| crystal | case | functional | remark | transition-state energy relative to the gas-phase reactant [eV] |
|---|---|---|---|---|
| reaction RuCp2* → Ru(cyclo[CCHCHCHCH])(Cp)* + H* on Ru(10-15) precovered with 8.9 NH per nm² | 1.69 nm² surface supercell | optB88-vdW//rev-vdW-DF2 | the same calculation in rev-vdW-DF2 missed its lab check on clean surfaces' barriers; any barrier to entering the layer is left out | -0.28 |
| CH3CH2OH* → CH3CH2O* + H* on Mo(110) already carrying 10.7 × 10¹⁴ O adatoms/cm² | 1.12 nm² surface supercell | r²SCAN+rVV10//rev-vdW-DF2 | the same calculation in rev-vdW-DF2 missed its lab check on clean surfaces' barriers; the layer has a lower arrangement that the search missed; any barrier to entering the layer is left out | -0.57 |
| elementary step HCOOH* → HCOO* + H* on Rh(211) precovered with 1.7 cyclopentadienyl groups per nm² | 1.78 nm² surface supercell | rev-vdW-DF2 | this method missed its lab check on clean surfaces' barriers; the search may have missed a lower arrangement of the layer; any barrier to entering the layer is left out | -0.71 |
| dissociation of adsorbed N2H4 into 2 NH2* on Ir(111) precovered with 1.9 EtCp nm⁻² | 1.61 nm² surface supercell | optB88-vdW//rev-vdW-DF2 | the same calculation in rev-vdW-DF2 missed its lab check on clean surfaces' barriers; any barrier to entering the layer is left out | -0.93 |